Computed values

Formula; Symmetry; Case; Method; Density of states within about 0.2 eV of the Fermi level [states/eV per atom]
PbOS; P4/nmm; in the MoOS lattice; PBE+D3(BJ); 0.538